First-principles data

Formula & Symmetry & Functional & Result \\
\hline
Rb$_2$Ni$_2$CoS$_4$ & Fmmm & DFT (r2SCAN) & zz component of the S electric-field-gradient tensor in its principal axis system 3.31 ×10²¹ V/m²; (V$_{xx}$ − V$_{yy}$)/V$_{zz}$ at the S site 0.94; S quadrupolar coupling constant C$_Q$ (absolute value) 5.56 MHz; position of the highest-frequency peak in the sulfur NQR spectrum 3.16 MHz \\
Ca$_2$RhAl$_3$ & P6$_3$/mmc & DFT (r2SCAN) & zz component of the Al electric-field-gradient tensor in its principal axis system -1.99 ×10²¹ V/m²; (V$_{xx}$ − V$_{yy}$)/V$_{zz}$ at the Al site 0.24; Al quadrupolar coupling constant C$_Q$ (absolute value) 7.05 MHz; position of the highest-frequency peak in the aluminum NQR spectrum 2.09 MHz \\
Na3ScBr6 & P-31c & r2SCAN+rVV10 & zz component of the Sc electric-field-gradient tensor in its principal axis system -0.29 ×10²¹ V/m²; (V$_{xx}$ − V$_{yy}$)/V$_{zz}$ at the Sc site 0.00; Sc quadrupolar coupling constant C$_Q$ (absolute value) 1.54 MHz; position of the highest-frequency peak in the scandium NQR spectrum 0.330 MHz; zz component of the Br electric-field-gradient tensor in its principal axis system 10.9 ×10²¹ V/m²; (V$_{xx}$ − V$_{yy}$)/V$_{zz}$ at the Br site 0.42 \\
NaSr3UO6 & R-3c & r2SCAN+U & zz component of the Na electric-field-gradient tensor in its principal axis system -0.59 ×10²¹ V/m²; (V$_{xx}$ − V$_{yy}$)/V$_{zz}$ at the Na site 0.00; Na quadrupolar coupling constant C$_Q$ (absolute value) 1.48 MHz; position of the highest-frequency peak in the sodium NQR spectrum 0.742 MHz; zz component of the Sr electric-field-gradient tensor in its principal axis system 3.53 ×10²¹ V/m²; (V$_{xx}$ − V$_{yy}$)/V$_{zz}$ at the Sr site 0.92 \\
ScNi$_2$B & P6$_2$22 & DFT (r2SCAN) & zz component of the Sc electric-field-gradient tensor in its principal axis system -1.79 ×10²¹ V/m²; (V$_{xx}$ − V$_{yy}$)/V$_{zz}$ at the Sc site 0.72; Sc quadrupolar coupling constant C$_Q$ (absolute value) 9.53 MHz; position of the highest-frequency peak in the scandium NQR spectrum 1.93 MHz; zz component of the Ni electric-field-gradient tensor in its principal axis system 1.08 ×10²¹ V/m²; (V$_{xx}$ − V$_{yy}$)/V$_{zz}$ at the Ni site 0.88 \\
Nb$_3$VC$_2$P$_2$ & P3m1 & DFT (r2SCAN) & zz component of the V electric-field-gradient tensor in its principal axis system 0.16 ×10²¹ V/m²; (V$_{xx}$ − V$_{yy}$)/V$_{zz}$ at the V site 0.00; V quadrupolar coupling constant C$_Q$ (absolute value) 0.195 MHz; position of the highest-frequency peak in the vanadium NQR spectrum 0.042 MHz \\
Tl2CuVCl6 & P-3m1 & r2SCAN+U+rVV10 & zz component of the V electric-field-gradient tensor in its principal axis system 6.50 ×10²¹ V/m²; (V$_{xx}$ − V$_{yy}$)/V$_{zz}$ at the V site 0.00; V quadrupolar coupling constant C$_Q$ (absolute value) 8.17 MHz; position of the highest-frequency peak in the vanadium NQR spectrum 1.75 MHz; zz component of the Cl electric-field-gradient tensor in its principal axis system -6.73 ×10²¹ V/m²; (V$_{xx}$ − V$_{yy}$)/V$_{zz}$ at the Cl site 0.85 \\
tetragonal thallium indium telluride & - & r2SCAN+rVV10 & zz component of the Tl electric-field-gradient tensor in its principal axis system 2.53 ×10²¹ V/m²; (V$_{xx}$ − V$_{yy}$)/V$_{zz}$ at the Tl site 0.00; zz component of the In electric-field-gradient tensor in its principal axis system -1.54 ×10²¹ V/m²; (V$_{xx}$ − V$_{yy}$)/V$_{zz}$ at the In site 0.00; In quadrupolar coupling constant C$_Q$ (absolute value) 28.7 MHz; position of the highest-frequency peak in the indium NQR spectrum 4.78 MHz \\
TmAgSn & P-62m & DFT (r2SCAN) & zz component of the Ag electric-field-gradient tensor in its principal axis system -0.82 ×10²¹ V/m²; (V$_{xx}$ − V$_{yy}$)/V$_{zz}$ at the Ag site 0.01 \\
K3YSc2S6 & C2/m & DFT (r2SCAN) & zz component of the Y electric-field-gradient tensor in its principal axis system 2.68 ×10²¹ V/m²; (V$_{xx}$ − V$_{yy}$)/V$_{zz}$ at the Y site 0.02; zz component of the Sc electric-field-gradient tensor in its principal axis system 0.48 ×10²¹ V/m²; (V$_{xx}$ − V$_{yy}$)/V$_{zz}$ at the Sc site 0.05; Sc quadrupolar coupling constant C$_Q$ (absolute value) 2.56 MHz; position of the highest-frequency peak in the scandium NQR spectrum 0.548 MHz \\
MgPd$_2$In$_2$ & P-3m1 & DFT (r2SCAN) & zz component of the Mg electric-field-gradient tensor in its principal axis system 2.42 ×10²¹ V/m²; (V$_{xx}$ − V$_{yy}$)/V$_{zz}$ at the Mg site 0.00; Mg quadrupolar coupling constant C$_Q$ (absolute value) 11.6 MHz; position of the highest-frequency peak in the magnesium NQR spectrum 3.49 MHz; zz component of the Pd electric-field-gradient tensor in its principal axis system -2.63 ×10²¹ V/m²; (V$_{xx}$ − V$_{yy}$)/V$_{zz}$ at the Pd site 0.00 \\
Rb$_2$CaCeSe$_4$ & P2/m & r2SCAN+rVV10 & zz component of the Ca electric-field-gradient tensor in its principal axis system 0.85 ×10²¹ V/m²; (V$_{xx}$ − V$_{yy}$)/V$_{zz}$ at the Ca site 0.05; Ca quadrupolar coupling constant C$_Q$ (absolute value) 0.839 MHz; position of the highest-frequency peak in the calcium NQR spectrum 0.180 MHz; zz component of the Ce electric-field-gradient tensor in its principal axis system 7.78 ×10²¹ V/m²; (V$_{xx}$ − V$_{yy}$)/V$_{zz}$ at the Ce site 0.85 \\
MgSb$_2$Te$_4$ & C2/m & r2SCAN+rVV10 & zz component of the Mg electric-field-gradient tensor in its principal axis system 0.88 ×10²¹ V/m²; (V$_{xx}$ − V$_{yy}$)/V$_{zz}$ at the Mg site 0.14; Mg quadrupolar coupling constant C$_Q$ (absolute value) 4.23 MHz; position of the highest-frequency peak in the magnesium NQR spectrum 1.26 MHz; zz component of the Sb electric-field-gradient tensor in its principal axis system 3.07 ×10²¹ V/m²; (V$_{xx}$ − V$_{yy}$)/V$_{zz}$ at the Sb site 0.60 \\
UAsTe & P4/nmm & r2SCAN+rVV10 & zz component of the As electric-field-gradient tensor in its principal axis system -28.6 ×10²¹ V/m²; (V$_{xx}$ − V$_{yy}$)/V$_{zz}$ at the As site 0.00; As quadrupolar coupling constant C$_Q$ (absolute value) 215 MHz; position of the highest-frequency peak in the arsenic NQR spectrum 107 MHz; zz component of the Te electric-field-gradient tensor in its principal axis system -3.21 ×10²¹ V/m²; (V$_{xx}$ − V$_{yy}$)/V$_{zz}$ at the Te site 0.00 \\
Cs$_2$Sr$_2$PuO$_6$ & C2/m & r2SCAN+U & zz component of the Cs electric-field-gradient tensor in its principal axis system -16.1 ×10²¹ V/m²; (V$_{xx}$ − V$_{yy}$)/V$_{zz}$ at the Cs site 0.16; Cs quadrupolar coupling constant C$_Q$ (absolute value) 1.34 MHz; position of the highest-frequency peak in the cesium NQR spectrum 0.286 MHz; zz component of the Sr electric-field-gradient tensor in its principal axis system 9.22 ×10²¹ V/m²; (V$_{xx}$ − V$_{yy}$)/V$_{zz}$ at the Sr site 0.10 \\
Cu$_6$SnWS$_8$ & P-4m2 & DFT (r2SCAN) & zz component of the Sn electric-field-gradient tensor in its principal axis system -0.22 ×10²¹ V/m²; (V$_{xx}$ − V$_{yy}$)/V$_{zz}$ at the Sn site 0.00; zz component of the W electric-field-gradient tensor in its principal axis system 6.92 ×10²¹ V/m²; (V$_{xx}$ − V$_{yy}$)/V$_{zz}$ at the W site 0.00 \\
Ba$_2$Zn$_3$In$_4$Ge & P-4m2 & DFT (r2SCAN) & zz component of the Ba electric-field-gradient tensor in its principal axis system -3.67 ×10²¹ V/m²; (V$_{xx}$ − V$_{yy}$)/V$_{zz}$ at the Ba site 0.55; Ba quadrupolar coupling constant C$_Q$ (absolute value) 21.0 MHz; position of the highest-frequency peak in the barium NQR spectrum 11.0 MHz; zz component of the Ge electric-field-gradient tensor in its principal axis system -7.68 ×10²¹ V/m²; (V$_{xx}$ − V$_{yy}$)/V$_{zz}$ at the Ge site 0.00 \\
Y2ZrAl & Imm2 & DFT (r2SCAN) & zz component of the Zr electric-field-gradient tensor in its principal axis system 8.64 ×10²¹ V/m²; (V$_{xx}$ − V$_{yy}$)/V$_{zz}$ at the Zr site 0.43; Zr quadrupolar coupling constant C$_Q$ (absolute value) 36.8 MHz; position of the highest-frequency peak in the zirconium NQR spectrum 10.7 MHz; zz component of the Al electric-field-gradient tensor in its principal axis system -0.46 ×10²¹ V/m²; (V$_{xx}$ − V$_{yy}$)/V$_{zz}$ at the Al site 0.41 \\
Li$_2$LaPuSe$_4$ & P2/m & r2SCAN+rVV10 & zz component of the La electric-field-gradient tensor in its principal axis system 3.34 ×10²¹ V/m²; (V$_{xx}$ − V$_{yy}$)/V$_{zz}$ at the La site 0.27; La quadrupolar coupling constant C$_Q$ (absolute value) 16.7 MHz; position of the highest-frequency peak in the lanthanum NQR spectrum 3.54 MHz \\
Rh$_2$Zn$_5$ & R-3m & DFT (r2SCAN) & zz component of the Rh electric-field-gradient tensor in its principal axis system -2.54 ×10²¹ V/m²; (V$_{xx}$ − V$_{yy}$)/V$_{zz}$ at the Rh site 0.00 \\
Ti$_4$FeNi & F-43m & DFT (r2SCAN) & zz component of the Fe electric-field-gradient tensor in its principal axis system 0.98 ×10²¹ V/m²; (V$_{xx}$ − V$_{yy}$)/V$_{zz}$ at the Fe site 0.00; zz component of the Ni electric-field-gradient tensor in its principal axis system 6.44 ×10²¹ V/m²; (V$_{xx}$ − V$_{yy}$)/V$_{zz}$ at the Ni site 0.00; Ni quadrupolar coupling constant C$_Q$ (absolute value) 25.2 MHz; position of the highest-frequency peak in the nickel NQR spectrum 12.6 MHz \\
RhAu$_5$ & Amm2 & DFT (r2SCAN) & zz component of the Rh electric-field-gradient tensor in its principal axis system 6.55 ×10²¹ V/m²; (V$_{xx}$ − V$_{yy}$)/V$_{zz}$ at the Rh site 0.00 \\
Y$_3$Sc$_4$Pd$_4$ & Immm & DFT (r2SCAN) & zz component of the Sc electric-field-gradient tensor in its principal axis system 0.59 ×10²¹ V/m²; (V$_{xx}$ − V$_{yy}$)/V$_{zz}$ at the Sc site 0.20; Sc quadrupolar coupling constant C$_Q$ (absolute value) 3.15 MHz; position of the highest-frequency peak in the scandium NQR spectrum 0.673 MHz \\
Zr4NbN4 & I4/m & DFT (r2SCAN) & zz component of the Zr electric-field-gradient tensor in its principal axis system 1.92 ×10²¹ V/m²; (V$_{xx}$ − V$_{yy}$)/V$_{zz}$ at the Zr site 0.96; Zr quadrupolar coupling constant C$_Q$ (absolute value) 8.17 MHz; position of the highest-frequency peak in the zirconium NQR spectrum 2.18 MHz; zz component of the Nb electric-field-gradient tensor in its principal axis system -0.65 ×10²¹ V/m²; (V$_{xx}$ − V$_{yy}$)/V$_{zz}$ at the Nb site 0.00 \\
CaMn$_2$Cm$_2$Ti$_2$O$_{12}$ & P1 & r2SCAN+U & zz component of the Ca electric-field-gradient tensor in its principal axis system 1.49 ×10²¹ V/m²; (V$_{xx}$ − V$_{yy}$)/V$_{zz}$ at the Ca site 0.93; Ca quadrupolar coupling constant C$_Q$ (absolute value) 1.47 MHz; position of the highest-frequency peak in the calcium NQR spectrum 0.286 MHz \\
ScRuAl$_3$ & Pm-3m & DFT (r2SCAN) & zz component of the Sc electric-field-gradient tensor in its principal axis system 4.01 ×10²¹ V/m²; (V$_{xx}$ − V$_{yy}$)/V$_{zz}$ at the Sc site 0.00; Sc quadrupolar coupling constant C$_Q$ (absolute value) 21.3 MHz; position of the highest-frequency peak in the scandium NQR spectrum 4.57 MHz; zz component of the Ru electric-field-gradient tensor in its principal axis system 1.40 ×10²¹ V/m²; (V$_{xx}$ − V$_{yy}$)/V$_{zz}$ at the Ru site 0.00 \\
CsAuSeS$_2$ & C2/c & r2SCAN+rVV10 & zz component of the S electric-field-gradient tensor in its principal axis system 20.8 ×10²¹ V/m²; (V$_{xx}$ − V$_{yy}$)/V$_{zz}$ at the S site 0.65; S quadrupolar coupling constant C$_Q$ (absolute value) 34.9 MHz; position of the highest-frequency peak in the sulfur NQR spectrum 18.6 MHz \\
Ca5GeSb2 & Pnma & r2SCAN+rVV10 & zz component of the Ge electric-field-gradient tensor in its principal axis system 8.54 ×10²¹ V/m²; (V$_{xx}$ − V$_{yy}$)/V$_{zz}$ at the Ge site 0.77; Ge quadrupolar coupling constant C$_Q$ (absolute value) 40.5 MHz; position of the highest-frequency peak in the germanium NQR spectrum 6.41 MHz; zz component of the Sb electric-field-gradient tensor in its principal axis system 4.77 ×10²¹ V/m²; (V$_{xx}$ − V$_{yy}$)/V$_{zz}$ at the Sb site 0.68 \\
Ag2ScSn3Te6 & C2/m & r2SCAN+rVV10 & zz component of the Ag electric-field-gradient tensor in its principal axis system -0.96 ×10²¹ V/m²; (V$_{xx}$ − V$_{yy}$)/V$_{zz}$ at the Ag site 0.51; zz component of the Sc electric-field-gradient tensor in its principal axis system 1.11 ×10²¹ V/m²; (V$_{xx}$ − V$_{yy}$)/V$_{zz}$ at the Sc site 0.04; Sc quadrupolar coupling constant C$_Q$ (absolute value) 5.89 MHz; position of the highest-frequency peak in the scandium NQR spectrum 1.26 MHz \\
Ca$_5$AgAl$_2$ & I4/mcm & DFT (r2SCAN) & zz component of the Ag electric-field-gradient tensor in its principal axis system -1.10 ×10²¹ V/m²; (V$_{xx}$ − V$_{yy}$)/V$_{zz}$ at the Ag site 0.00; zz component of the Al electric-field-gradient tensor in its principal axis system -1.66 ×10²¹ V/m²; (V$_{xx}$ − V$_{yy}$)/V$_{zz}$ at the Al site 0.53; Al quadrupolar coupling constant C$_Q$ (absolute value) 5.89 MHz; position of the highest-frequency peak in the aluminum NQR spectrum 1.68 MHz \\
Gd2VZnAs2O2 & P-4m2 & DFT (r2SCAN) & zz component of the Gd electric-field-gradient tensor in its principal axis system 14.4 ×10²¹ V/m²; (V$_{xx}$ − V$_{yy}$)/V$_{zz}$ at the Gd site 0.04; Gd quadrupolar coupling constant C$_Q$ (absolute value) 441 MHz; position of the highest-frequency peak in the gadolinium NQR spectrum 220 MHz; zz component of the V electric-field-gradient tensor in its principal axis system -0.55 ×10²¹ V/m²; (V$_{xx}$ − V$_{yy}$)/V$_{zz}$ at the V site 0.07 \\
BaAg4In2 & I4/mcm & DFT (r2SCAN) & zz component of the In electric-field-gradient tensor in its principal axis system -9.02 ×10²¹ V/m²; (V$_{xx}$ − V$_{yy}$)/V$_{zz}$ at the In site 0.09; In quadrupolar coupling constant C$_Q$ (absolute value) 168 MHz; position of the highest-frequency peak in the indium NQR spectrum 28.1 MHz \\